DFT results

Ta11W (Cmmm) / EAM (force field) / atomic volume 17.8 Å3/atom
WSeTe (P-6m2) / r²SCAN+D3(BJ) / atomic volume 22.9 Å3/atom
K2SCl4Br2 (I4/mmm) / SCAN / m_h* (harmonic average over directions) 1.476 m0
Ag2Li2TiS4 (I-42m) / DFT (LDA) / calculated energy gap 1.66 eV
TaMoRuCo4Rh (Amm2), +3% axial strain in the [100] direction / hybrid DFT (HSE06) / calculated energy gap 0.00 eV
VZrS2Se2 (P-3m1), at 2 GPa / LDA (VWN) / largest local spin magnetic moment μ_spin 0.797 μ_B
Cs2MoI3Br3 (P-3m1), +2% (0001) biaxial strain / hybrid DFT (HSE06) / net magnetization 0.22 μB/atom
8H-SiC (P63mc) / r²SCAN+rVV10 / photon energy at which the absorption coefficient reaches 10 μm⁻¹ 5.047 eV / R at 589 nm 20.45 % / n(589 nm) 2.651 / k at 589 nm 0.000 / n(193 nm) 3.962 / k at 193 nm 1.096; vs lab value: SiC (2H, P63mc): refractive index 2.6686 (at 500 nm)
ilmenite-type ZnTiO3, +3% (0001) biaxial strain / BLYP / atomic volume 11.5 Å3/atom
rock-salt CaO / DFT-PBEsol / calculated energy gap 3.53 eV; vs lab value: band gap 6.9 eV (direct, from optical data)
CsKCa2Sb2 (P4mm) / DFT (r2SCAN) / optical transition energy (median) 3.779 eV
Hg2Zn6S7Se (P3m1) / MACE-MPA-0 (machine-learned potential) / Voigt–Reuss–Hill shear modulus 24.28 GPa / Hill-averaged Young's modulus 64.25 GPa / elastic tensor component C11 92.16 GPa / elastic tensor component C12 46.18 GPa / elastic tensor component C13 37.42 GPa / elastic tensor component C33 120.5 GPa
Li2PbCrO4 (I-42m) / SevenNet-l3i5 (machine-learned potential) (remark: doubtful: the cell is unstable against strain in DFT) / Voigt–Reuss–Hill shear modulus 22.13 GPa / Hill-averaged Young's modulus 59.39 GPa / elastic tensor component C11 128.0 GPa / elastic tensor component C12 39.22 GPa / elastic tensor component C13 49.14 GPa / elastic tensor component C33 63.14 GPa
GeMnSe4 (C2/m) / hybrid DFT (HSE06) / density of states within about 0.2 eV of the Fermi energy 0.120 states/eV per atom / spin polarisation near the Fermi level 47.44 % / largest local spin magnetic moment μ_spin 3.644 μ_B
Zr3Fe2Rh (P4/mmm) / SevenNet-l3i5 (machine-learned potential) / bulk modulus K 160 GPa
ScTlTe3 (Cmc21) / r²SCAN+D3(BJ) / atomic volume 33.4 Å3/atom